wurtzite ZnO (P6_3mc), -0.5% biaxial strain in the (0001) plane / RPBE / E_strained − E_unstrained: 0.489 meV per atom / mean in-plane normal stress in the tension-positive convention: -1.221 GPa